Calculated properties

F_O at the Pt(110)/β-Ga2O3(100) interface, 0.94×10¹⁴ per cm² by r2SCAN (remark: an idealized interface; this method failed its lab check on Si and Ge) -> electron barrier change due to interface doping, ΦBn(doped) − ΦBn(clean) -0.15 eV
NiSi(001)/Si(001) junction with Sc replacing Ni at the interface, 1.12×10¹⁴ per cm² by r2SCAN (remark: another sort of site lies lower; a nearly equal site gives another shift; an idealized interface; this method failed its lab check) -> electron barrier change due to interface doping, ΦBn(doped) − ΦBn(clean) -0.24 eV
C54-TiSi2(111) contact on Si(001) with Al_Si at the interface, 1.12×10¹⁴ per cm² by r2SCAN (remark: an idealized interface; this method failed its lab check) -> electron barrier change due to interface doping, ΦBn(doped) − ΦBn(clean) 0.03 eV
interfacial antimony impurity on germanium lattice sites, NiGe(101) on Ge(111), 1.79×10¹⁴ per cm² by r2SCAN (remark: an idealized interface; this method failed its lab check) -> electron barrier change due to interface doping, ΦBn(doped) − ΦBn(clean) 0.05 eV
Ge substituting for Si at the CoSi2(001)/Si(001) interface with a half monolayer of Co, 1.69×10¹⁴ per cm² by HSE06 (remark: an idealized interface; the same calculation in r2SCAN failed its lab check) -> electron barrier change due to interface doping, ΦBn(doped) − ΦBn(clean) -0.01 eV
interfacial phosphorus impurity on silicon lattice sites, TiSi(111) on Si(001), 1.12×10¹⁴ per cm² by HSE06 (remark: an idealized interface; the same calculation in r2SCAN failed its lab check) -> electron barrier change due to interface doping, ΦBn(doped) − ΦBn(clean) -0.02 eV
interfacial aluminum impurity on silicon lattice sites, Er3Si5(11-21) on Si(001), 1.69×10¹⁴ per cm² by HSE06 (remark: another sort of site lies lower; a coarse k-mesh; an idealized interface; the same calculation in r2SCAN failed its lab check) -> electron barrier change due to interface doping, ΦBn(doped) − ΦBn(clean) -0.07 eV
Sb substituting for Si at the CoSi2(001)/Si(001) interface with a half monolayer of Co, 1.69×10¹⁴ per cm² by r2SCAN (remark: an idealized interface; this method failed its lab check) -> electron barrier change due to interface doping, ΦBn(doped) − ΦBn(clean) -0.01 eV
Bi_Si at the C49-TiSi2(021)/Si(110) interface, 1.19×10¹⁴ per cm² by HSE06 (remark: an idealized interface; the same calculation in r2SCAN failed its lab check) -> electron barrier change due to interface doping, ΦBn(doped) − ΦBn(clean) -0.14 eV
Si(110)/CoSi2(110) heterointerface with Ga atoms occupying Si sites, 0.8×10¹⁴ per cm² by r2SCAN (remark: an idealized interface; this method failed its lab check) -> electron barrier change due to interface doping, ΦBn(doped) − ΦBn(clean) 0.05 eV
tellurium substitution for arsenic at the TiN(001)/In0.5Ga0.5As(001) interface, 1.44×10¹⁴ per cm² by HSE06 (remark: the Fermi level reaches a band edge; a coarse k-mesh; an idealized interface; the same calculation in r2SCAN failed its lab check on Si and Ge) -> electron barrier change due to interface doping, ΦBn(doped) − ΦBn(clean) 0.26 eV
interfacial phosphorus impurity on silicon lattice sites, IrSi(001) on Si(111), 1.3×10¹⁴ per cm² by HSE06 (remark: an idealized interface; the same calculation in r2SCAN failed its lab check) -> electron barrier change due to interface doping, ΦBn(doped) − ΦBn(clean) -0.61 eV